Q: What does r2SCAN give for the CuPt-ordered AsIn₂P (11-20) surface in R3m, No. 160 (6.3 Å thick film)?
A: The average nearest-neighbor distance ⟨d_NN⟩ is 2.562 Å, the separation of the film's two opposite outermost atomic planes is 4.832 Å and the closest atom–atom distance is 2.516 Å.

Task: estimate the PBEsol result for a (110) slab of elemental manganese (Mn) in Fm-3m, No. 225 (13.5 Å thick film) (remark: doubtful).
Answer: average nearest-neighbor distance ⟨d_NN⟩ 2.343 Å, separation of the film's two opposite outermost atomic planes 11.88 Å and closest atom–atom distance 2.236 Å